Computed values

mTASK predicts that a neutral Zn vacancy in Zr2Pd4ZnAl in P-3m1 (72-atom cell) has a N(E) within ~0.4 eV of E<sub>F</sub> of 0.484 states/eV per atom.
DFT (LDA) gives tetragonal Au4 In1 Si3 Sr2 in P-4m2 a N(E) within ~0.4 eV of E<sub>F</sub> of 0.392 states/eV per atom.